When intergranular diffusion of Ag along the Σ5 (310)[001] symmetrical tilt boundary in fcc Cu is calculated with GGA-PBEsol (remark: the same calculation in r2SCAN missed its lab check; may depend on the cell's width), the activation energy including any defect formation (along [001]) is 1.55 eV, the activation energy including any defect formation (along [1-30]) is 1.64 eV, the activation energy in the easiest direction minus the bulk's is -0.37 eV and the activation energy in the easiest direction minus the bulk's, plus the segregation energy is -1.13 eV.